Compound  Method  Remark  Energy of the configuration with broken surface bonds relative to the lowest-energy intact one [eV]
a 4-atom Ir cluster on α-cristobalite SiO2(101) with 2.4 OSiMe3 and 2.4 OH per nm²  r2SCAN+rVV10  this method missed its lab check; reactions weren't searched for, so a lower one may exist  -1.35